First-principles data

Q: What does OFR2 give for a substitutional P impurity at the Se site (P_Se) (site 2 of 3) in Hf4S3Se3Te2 (Cm, #8) (sublattice concentration 1/6)?
A: The electronic DOS in a window of about ±0.4 eV centered on the Fermi energy is 0.171 states/eV per atom.

Task: estimate the DFT-r2SCAN result for MgZnVO4 (Imma, #74).
Answer: maximum site-projected spin moment 0.967 μB

Task: estimate the r2SCAN+D3(BJ)-ATM result for a neutral Cu vacancy defect (v_Cu) (next to 4 Cu and 6 Sn) in AuCu5Sn4 (P1, #1) (30-atom supercell, referenced to the pure elements).
Answer: ΔEf 0.21 eV

Task: estimate the DFT-PBEsol result for CaYPTe (R3m, #160).
Answer: GH 39.62 GPa, isotropic Young's modulus in the Voigt–Reuss–Hill (VRH) scheme 97.34 GPa, elastic tensor component C11 113.1 GPa, elastic tensor component C12 29.96 GPa, elastic tensor component C13 38.02 GPa and elastic tensor component C33 99.62 GPa

Q: What does DFT-HSE06 give for the (110) surface of Sr2P (Fd-3m) (11.0 Å film)?
A: The electronic DOS in a window of about ±0.2 eV centered on the Fermi energy is 0.293 states/eV per atom.

Q: What does DFT-PBEsol give for Zr18Mo6PdRh11 (P-31m, #162)?
A: The electronic DOS in a window of about ±0.4 eV centered on the Fermi energy is 0.603 states/eV per atom.

Task: estimate the DFT-PBEsol result for CuMnVO4 (Cmcm, #63) (remark: not the ground state).
Answer: maximum site-projected spin moment 3.846 μB

Q: What does DFT-PBEsol give for FeCu2In4 (Fmmm, #69)?
A: The net spin moment is 0.20 μB/atom.

Task: estimate the DFT-r2SCAN result for the (010) TiV3 surface (Cmcm, #63) (film thickness 8.6 Å).
Answer: workfunction 4.69 eV

Task: estimate the DFT-r2SCAN result for a substitutional Cl impurity at the P site (Cl_P) in chalcopyrite zinc silicon phosphide (I-42d, #122) (sublattice concentration 1/16).
Answer: substitution energy 1.59 eV

Q: What does DFT-r2SCAN give for the (11-20) Y4PdCu2Zn surface (R-3m, #166) (film thickness 12.2 Å)?
A: The surface formation energy is 1.16 J/m².

Q: What does DFT-HSE06 give for a neutral F vacancy defect (v_F) (site 1 of 3) in RbBeF3 (P212121, #19) (simulation box of 40 atoms)?
A: The computed largest energy gap near the Fermi level is 5.843 eV, the computed electronic gap between occupied and empty levels is 2.316 eV, the total spin magnetic moment of the cell is 1 μB and the maximum site-projected spin moment is 0.049 μB.